Crystal	Space group	System	Functional	Remark	Result
InAlSb2	P3m1	-0.5% biaxial strain in the (0001) plane	RPBE	-	volume per atom 34 Å3/atom
InAlAsSb	R3m	-1% uniaxial strain along [0001]	PET-OMAD-S (machine-learned potential)	without LO-TO splitting	maximum zone-center phonon frequency (no LO-TO splitting) 345 cm-1
YInGa₂O₆	No. 146	-	MACE-MPA-0 (machine-learned potential)	-	isotropic shear modulus μ (Hill approximation) 62.27 GPa; Young's modulus (Voigt–Reuss–Hill average) 162.4 GPa; stiffness matrix element C11 270.3 GPa; stiffness matrix element C12 136.5 GPa; stiffness matrix element C13 76.93 GPa; stiffness matrix element C33 174.8 GPa
Co2CuAl2	R-3m	-2.4% biaxial strain in the (0001) plane	PET-OMat-S (machine-learned potential)	-	volume per atom 12 Å3/atom
Sr₂MgBiO₆	No. 225	-	r²SCAN	-	bulk elastic modulus 119 GPa
ordered Hf₀.₂₅Zr₀.₇₅O₂	No. 21	+1.5% biaxial strain in the (100) plane	LDA	doubtful	direction-averaged hole mass m_h (harmonic mean) 1.240 mₑ
HfZrSn2Te8	-	sheet	GGA-PBEsol	-	work function φ 5.0 eV
FePd	R-3m	-	EAM (force field)	without LO-TO splitting	maximum zone-center phonon frequency (no LO-TO splitting) 245 cm-1